We ran r²SCAN+rVV10 on Ba4RhI4 (C2/m) and found that its unscreened plasma energy of the conduction electrons is 1.41 eV, its minimum unscreened plasma energy over polarizations is 0.22 eV, its first (lowest) plasmon energy is 1.01 eV, its onset of interband transitions is 1.37 eV, its width of the transparency window above the plasmon is 0.36 eV and its solar absorptance of an opaque sample is 78 %. When Sn3Pd12Ge (P4/mmm, #123) is calculated with r2SCAN meta-GGA, the unscreened plasma energy of the conduction electrons is 1.87 eV, the minimum unscreened plasma energy over polarizations is 1.80 eV, the plasmonic quality factor −ε_1/ε_2 at 633 nm is 0.29, the solar absorptance of an opaque sample is 35 %, the light transmittance τ_v of a 10 nm layer is 14 % and the energy width ΔE of the hyperbolic window is 0.00 eV. When InNbRh2 (P4/mmm, #123) is calculated with r2SCAN meta-GGA, the unscreened plasma energy of the conduction electrons is 5.59 eV, the minimum unscreened plasma energy over polarizations is 5.29 eV, the first (lowest) plasmon energy is 12.14 eV, the plasmonic quality factor −ε_1/ε_2 at 633 nm is 0.01, the solar absorptance of an opaque sample is 40 % and the light transmittance τ_v of a 10 nm layer is 20 %. We ran r2SCAN meta-GGA on AlCu6 (R-3, #148) and found that its unscreened plasma energy of the conduction electrons is 8.05 eV, its first (lowest) plasmon energy is 14.23 eV, its plasmonic quality factor −ε_1/ε_2 at 633 nm is 2.2, its solar absorptance of an opaque sample is 20 %, its light transmittance τ_v of a 10 nm layer is 44 % and its energy width ΔE of the hyperbolic window is 0.00 eV. We ran r2SCAN meta-GGA on BiCuHf3 (C2/m, #12) and found that its unscreened plasma energy of the conduction electrons is 2.67 eV, its minimum unscreened plasma energy over polarizations is 1.72 eV, its first (lowest) plasmon energy is 16.01 eV, its solar absorptance of an opaque sample is 46 %, its light transmittance τ_v of a 10 nm layer is 26 % and its energy width ΔE of the hyperbolic window is 0.00 eV. We ran r2SCAN meta-GGA on Sn3PtNb12 (Pmmm, #47) and found that its unscreened plasma energy of the conduction electrons is 2.31 eV, its minimum unscreened plasma energy over polarizations is 1.85 eV, its first (lowest) plasmon energy is 19.56 eV, its plasmonic quality factor −ε_1/ε_2 at 633 nm is 0.16, its solar absorptance of an opaque sample is 36 % and its light transmittance τ_v of a 10 nm layer is 16 %. When Ga2Zn15La2 (R-3m, #166) is calculated with r2SCAN meta-GGA, the unscreened plasma energy of the conduction electrons is 4.28 eV, the minimum unscreened plasma energy over polarizations is 4.02 eV, the first (lowest) plasmon energy is 12.62 eV, the plasmonic quality factor −ε_1/ε_2 at 633 nm is 0.09, the solar absorptance of an opaque sample is 32 % and the light transmittance τ_v of a 10 nm layer is 10 %. We ran r2SCAN meta-GGA on Ti5BBi3 (P63/mcm, #193) and found that its unscreened plasma energy of the conduction electrons is 1.89 eV, its minimum unscreened plasma energy over polarizations is 1.74 eV, its first (lowest) plasmon energy is 16.63 eV, its solar absorptance of an opaque sample is 46 %, its light transmittance τ_v of a 10 nm layer is 23 % and its energy width ΔE of the hyperbolic window is 0.00 eV. When Ga2Ru2BaC (P4/mmm, #123) is calculated with r2SCAN meta-GGA, the unscreened plasma energy of the conduction electrons is 3.31 eV, the minimum unscreened plasma energy over polarizations is 3.25 eV, the first (lowest) plasmon energy is 12.53 eV, the solar absorptance of an opaque sample is 50 %, the light transmittance τ_v of a 10 nm layer is 31 % and the energy width ΔE of the hyperbolic window is 0.00 eV. We ran r2SCAN meta-GGA on In2Zr4BN (P-3m1, #164) and found that its unscreened plasma energy of the conduction electrons is 3.33 eV, its minimum unscreened plasma energy over polarizations is 2.03 eV, its first (lowest) plasmon energy is 7.23 eV, its solar absorptance of an opaque sample is 46 %, its light transmittance τ_v of a 10 nm layer is 26 % and its energy width ΔE of the hyperbolic window is 0.00 eV. We ran r2SCAN meta-GGA on VTi3 (Fm-3m, #225) and found that its unscreened plasma energy of the conduction electrons is 3.96 eV, its first (lowest) plasmon energy is 9.06 eV, its solar absorptance of an opaque sample is 46 %, its light transmittance τ_v of a 10 nm layer is 31 % and its absorptive part ε_2 of the interband dielectric function averaged from 800 to 2500 nm is 31. We ran r2SCAN meta-GGA on Ga2Ir5La2 (R-3m, #166) and found that its unscreened plasma energy of the conduction electrons is 2.46 eV, its minimum unscreened plasma energy over polarizations is 2.33 eV, its first (lowest) plasmon energy is 12.56 eV, its plasmonic quality factor −ε_1/ε_2 at 633 nm is 0.23, its solar absorptance of an opaque sample is 37 % and its light transmittance τ_v of a 10 nm layer is 21 %. We ran r2SCAN meta-GGA on AlPt6Sc (P4/mmm, #123) and found that its unscreened plasma energy of the conduction electrons is 4.60 eV, its minimum unscreened plasma energy over polarizations is 4.41 eV, its first (lowest) plasmon energy is 20.79 eV, its solar absorptance of an opaque sample is 41 %, its light transmittance τ_v of a 10 nm layer is 15 % and its energy width ΔE of the hyperbolic window is 0.00 eV. When Zr2Nb (P4/nmm) is calculated with r2SCAN meta-GGA, the unscreened plasma energy of the conduction electrons is 5.21 eV, the minimum unscreened plasma energy over polarizations is 3.68 eV, the first (lowest) plasmon energy is 17.77 eV, the plasmonic quality factor −ε_1/ε_2 at 633 nm is 0.45, the solar absorptance of an opaque sample is 34 % and the light transmittance τ_v of a 10 nm layer is 28 %. When In2PtMg6 (P-62m, #189) is calculated with r2SCAN meta-GGA, the unscreened plasma energy of the conduction electrons is 5.47 eV, the minimum unscreened plasma energy over polarizations is 5.36 eV, the first (lowest) plasmon energy is 11.19 eV, the plasmonic quality factor −ε_1/ε_2 at 633 nm is 0.90, the solar absorptance of an opaque sample is 24 % and the light transmittance τ_v of a 10 nm layer is 18 %. When Pd2GdSi2 (I4/mmm, #139) is calculated with r2SCAN meta-GGA, the unscreened plasma energy of the conduction electrons is 5.00 eV, the minimum unscreened plasma energy over polarizations is 4.14 eV, the plasmonic quality factor −ε_1/ε_2 at 633 nm is 0.44, the solar absorptance of an opaque sample is 40 %, the light transmittance τ_v of a 10 nm layer is 42 % and the absorptive part ε_2 of the interband dielectric function averaged from 800 to 2500 nm is 28. When PdRhNi2 (Pmmm, #47) is calculated with r2SCAN meta-GGA, the unscreened plasma energy of the conduction electrons is 6.39 eV, the minimum unscreened plasma energy over polarizations is 5.89 eV, the plasmonic quality factor −ε_1/ε_2 at 633 nm is 0.84, the solar absorptance of an opaque sample is 25 %, the light transmittance τ_v of a 10 nm layer is 18 % and the energy width ΔE of the hyperbolic window is 0.00 eV. We ran r2SCAN meta-GGA on Zn6Au5 (Immm, #71) and found that its unscreened plasma energy of the conduction electrons is 7.17 eV, its minimum unscreened plasma energy over polarizations is 6.90 eV, its plasmonic quality factor −ε_1/ε_2 at 633 nm is 1.4, its solar absorptance of an opaque sample is 21 %, its light transmittance τ_v of a 10 nm layer is 30 % and its energy width ΔE of the hyperbolic window is 0.00 eV. When Al5PdIr4 (P4/mmm, #123) is calculated with r2SCAN meta-GGA, the unscreened plasma energy of the conduction electrons is 4.59 eV, the minimum unscreened plasma energy over polarizations is 4.23 eV, the plasmonic quality factor −ε_1/ε_2 at 633 nm is 0.21, the solar absorptance of an opaque sample is 45 %, the light transmittance τ_v of a 10 nm layer is 39 % and the absorptive part ε_2 of the interband dielectric function averaged from 800 to 2500 nm is 30. We ran r2SCAN meta-GGA on Ti3C2 (C2/m, #12) and found that its unscreened plasma energy of the conduction electrons is 3.44 eV, its minimum unscreened plasma energy over polarizations is 2.90 eV, its first (lowest) plasmon energy is 13.72 eV, its solar absorptance of an opaque sample is 51 %, its light transmittance τ_v of a 10 nm layer is 32 % and its energy width ΔE of the hyperbolic window is 0.00 eV. When Ni2La2Te (P-6m2, #187) is calculated with r²SCAN+rVV10, the unscreened plasma energy of the conduction electrons is 2.20 eV, the minimum unscreened plasma energy over polarizations is 1.28 eV, the first (lowest) plasmon energy is 12.92 eV, the solar absorptance of an opaque sample is 54 %, the light transmittance τ_v of a 10 nm layer is 32 % and the energy width ΔE of the hyperbolic window is 0.00 eV. When BiPd2Sb (P-6m2, #187) is calculated with r2SCAN meta-GGA, the unscreened plasma energy of the conduction electrons is 6.91 eV, the minimum unscreened plasma energy over polarizations is 6.60 eV, the first (lowest) plasmon energy is 14.09 eV, the plasmonic quality factor −ε_1/ε_2 at 633 nm is 1.1, the solar absorptance of an opaque sample is 27 % and the light transmittance τ_v of a 10 nm layer is 29 %. We ran r2SCAN meta-GGA on Mg2Ca10Ba (Fmmm, #69) and found that its unscreened plasma energy of the conduction electrons is 2.85 eV, its minimum unscreened plasma energy over polarizations is 2.60 eV, its first (lowest) plasmon energy is 3.88 eV, its width of the transparency window above the plasmon is 0.00 eV, its plasmonic quality factor −ε_1/ε_2 at 633 nm is 2.2 and its solar absorptance of an opaque sample is 23 %. When Nb2Ta2C3 (C2/m, #12) is calculated with r2SCAN meta-GGA, the unscreened plasma energy of the conduction electrons is 4.41 eV, the minimum unscreened plasma energy over polarizations is 3.91 eV, the first (lowest) plasmon energy is 23.00 eV, the solar absorptance of an opaque sample is 44 %, the light transmittance τ_v of a 10 nm layer is 22 % and the energy width ΔE of the hyperbolic window is 0.00 eV.